First-principles data

Crystal  Symmetry  Theory  Remark  Enthalpy of formation [eV per atom]
PtZn2In  No. 119  r2SCAN meta-GGA  -  -0.30
Ti4RhAu3  No. 139  SevenNet-0 (machine-learned potential)  -  -0.47
BaS2O6  No. 146  DFT-LDA  -  -1.99
Al3BN2Sb2  Cm  optB88-vdW  doubtful: it includes the strain energy of another functional's geometry  -0.34
TiIr2Al  No. 139  HSE06 hybrid DFT  -  -1.20
CdB2PbO6  No. 148  DFT (PBEsol)  -  -1.78
Ta4GaSiN2  No. 187  TM  doubtful: it includes the strain energy of another functional's geometry  -0.69
In2Al2As3Bi  R3m  DFT (PBEsol)  -  -0.16
WNb2Rh3  P4/mmm  SevenNet-l3i5 (machine-learned potential)  -  -0.27
AgAl7  No. 65  PET-MAD-S 1.6 (machine-learned potential)  -  0.00
Rb2HfClBr5  I4mm  r²SCAN+D3(BJ)  -  -2.11
TiNi2  No. 227  OFR2  -  -0.37
Hf4N4At3Br  No. 42  LAK  doubtful: it includes the strain energy of another functional's geometry  -1.75
Ge5S2Se2Te  No. 160  PBEsol+SOC  doubtful: it includes the strain energy of another functional's geometry  -0.19
In5B2PSb6  R3m  BEEF-vdW  doubtful: it includes the strain energy of another functional's geometry  0.22
Al4P2AsSb  No. 25  DFT (PBEsol)  -  -0.38